Task: estimate the r2SCAN+rVV10 result for Y5Se5S2 (C2/m, monoclinic).
Answer: volume per atom 24.7 Å³ per atom

Q: What does HSE06+D3 give for In2AsP (I-42d, tetragonal)?
A: The theoretical direct gap Eg^dir is 1.09 eV, the mass per unit volume is 5.36 g/cc and the ΔE vs. competing phases is 4 meV atom⁻¹.

Task: estimate the Meep, on r2SCAN result for PtMgPr (P-62m, hexagonal).
Answer: wire-grid PER at 248 nm 22.9 dB and wire-grid transmittance T at λ = 248 nm 45 %

Task: estimate the HSE06 result for AgCu2PS4 (Pmn21).
Answer: net magnetization 0.00 Bohr magnetons per atom

Q: What does PBEsol give for LaCa4Te5 (I4/mmm, tetragonal)?
A: The shear elastic modulus is 26 GPa and the modulus of elasticity is 65 GPa.

Q: What does r2SCAN give for Cu4Y5La (P4/mmm, tetragonal)?
A: The volume per atom is 23.7 Å³ per atom.

Q: What does Boltzmann equation in PET-OMat, on a structure that the potential relaxed and DFT didn't give for Mg4VO5 (C2/m) (temperature: 300)?
A: The average fractional linewidth Γ/ω at room temperature from the phonon BTE with an ML potential is 1.01 %, the off-diagonal share of the lattice thermal conductivity at room temperature in an MLIP-based BTE calculation is 3.31 %, the 4-phonon scattering normalised by total scattering for heat-transporting modes at room temperature (phonon Boltzmann equation, MLFF) is 8.7 % and the phonon mean free path at 50% cumulative lattice thermal conductivity at room temperature (BTE, machine-learning potential) is 28.7 nm.

Q: What does r2SCAN give for trirutile zinc antimonate?
A: The phonon thermal conductivity κph in the direction where it is highest, from the Boltzmann equation with r2SCAN at room temperature is 19.97 W m-1 K-1.